Simulation summary

1. LaRhAuSn2 (P4/nmm): r2SCAN meta-GGA gold 5d occupation number per atom 9.6, occupied Au 5d band centre relative to EF -4.81 eV, tin 5s occupation number per atom 1.4, occupied Sn 5s band centre relative to EF -7.73 eV, tin 5p occupation number per atom 2.7, occupied Sn 5p band centre relative to EF -2.93 eV
2. Ca3Sb2 (Pnma): r2SCAN+rVV10 antimony 5s occupation number per atom 1.8, occupied Sb 5s band centre relative to the VBM -8.17 eV, antimony 5p occupation number per atom 5.0, occupied Sb 5p band centre relative to the VBM -1.25 eV
3. AlIn₂BiS₆ (C2/c): r2SCAN+rVV10 bismuth 6s occupation number per atom 2.0, occupied Bi 6s band centre relative to the VBM -9.77 eV, bismuth 6p occupation number per atom 2.1, indium 5s occupation number per atom 0.9, occupied In 5s band centre relative to the VBM -6.19 eV, indium 5p occupation number per atom 1.5
4. LaMgAgIn (F-43m): r2SCAN meta-GGA indium 5s occupation number per atom 1.3, occupied In 5s band centre relative to EF -5.58 eV, indium 5p occupation number per atom 2.6, occupied In 5p band centre relative to EF -1.87 eV
5. Gd₂OSe₂ (Pnma): r2SCAN meta-GGA selenium 4p occupation number per atom 4.7, occupied Se 4p band centre relative to the VBM -1.73 eV
6. GaPd₈ (I4/mmm): r2SCAN meta-GGA palladium 4d occupation number per atom 9.3, occupied Pd 4d band centre relative to EF -2.50 eV, gallium 4s occupation number per atom 1.1, occupied Ga 4s band centre relative to EF -7.31 eV, gallium 4p occupation number per atom 2.0, occupied Ga 4p band centre relative to EF -4.02 eV
7. IrTaLa (P4/nmm): r2SCAN meta-GGA lanthanum 5d occupation number per atom 2.3, occupied La 5d band centre relative to EF -1.75 eV, lanthanum 4f occupation number per atom 0.1, occupied La 4f band centre relative to EF -1.62 eV, tantalum 5d occupation number per atom 3.9, occupied Ta 5d band centre relative to EF -2.82 eV
8. Ga₄In₅ (C2/m): r2SCAN meta-GGA indium 5s occupation number per atom 1.2, occupied In 5s band centre relative to EF -4.62 eV, indium 5p occupation number per atom 1.6, occupied In 5p band centre relative to EF -3.78 eV, gallium 4s occupation number per atom 1.2, occupied Ga 4s band centre relative to EF -5.77 eV
9. Sn₂GaMg (P4/mmm): r2SCAN meta-GGA tin 5p occupation number per atom 2.8, occupied Sn 5p band centre relative to EF -3.15 eV
10. C₁₁H₁₆N₄O₂S (P1̄): r2SCAN+rVV10 carbon 2p occupation number per atom 2.8, occupied C 2p band centre relative to the VBM -5.23 eV, hydrogen 1s occupation number per atom 0.6, occupied H 1s band centre relative to the VBM -5.92 eV, oxygen 2p occupation number per atom 4.7, occupied O 2p band centre relative to the VBM -4.37 eV
11. Bi₂Rb₄O₅ (Cm): r2SCAN meta-GGA rubidium 4p occupation number per atom 6.0, occupied Rb 4p band centre relative to the VBM -9.86 eV, bismuth 6s occupation number per atom 1.4, occupied Bi 6s band centre relative to the VBM -8.17 eV, bismuth 6p occupation number per atom 1.8, occupied Bi 6p band centre relative to the VBM -2.45 eV
12. Li₃Fe₂As₃O₁₂ (P2₁/c): r2SCAN+U oxygen 2p occupation number per atom 5.1, occupied O 2p band centre relative to the VBM -2.35 eV
13. Ga₂Au₄Mg₂Ba₃ (P3̄m1): r2SCAN meta-GGA barium 5p occupation number per atom 6.0, occupied Ba 5p band centre relative to EF -13.86 eV, gold 5d occupation number per atom 9.8, occupied Au 5d band centre relative to EF -4.83 eV, gallium 4s occupation number per atom 1.6, occupied Ga 4s band centre relative to EF -6.06 eV
14. Zn₄K₃CsCl₁₂ (R32): r2SCAN+rVV10 cesium 5p occupation number per atom 6.0, occupied Cs 5p band centre relative to the VBM -5.72 eV, potassium 3p occupation number per atom 6.0, occupied K 3p band centre relative to the VBM -10.70 eV, zinc 3d occupation number per atom 10, occupied Zn 3d band centre relative to the VBM -4.71 eV
15. C₇H₈N₂S (P2₁/c): r2SCAN+rVV10 carbon 2p occupation number per atom 2.8, occupied C 2p band centre relative to the VBM -5.27 eV, hydrogen 1s occupation number per atom 0.7, occupied H 1s band centre relative to the VBM -6.31 eV, nitrogen 2p occupation number per atom 3.8, occupied N 2p band centre relative to the VBM -4.11 eV
16. NbTa₂Zr (P4/mmm): r2SCAN meta-GGA zirconium 4d occupation number per atom 3.1, occupied Zr 4d band centre relative to EF -1.51 eV, tantalum 5d occupation number per atom 3.9, occupied Ta 5d band centre relative to EF -1.63 eV, niobium 4d occupation number per atom 4.4, occupied Nb 4d band centre relative to EF -1.86 eV